| formula | space group | theory | largest atomic spin magnetic moment [Bohr magnetons] |
|---|---|---|---|
| RbK2Fe2O4 | Fdd2 | r2SCAN | 3.940 |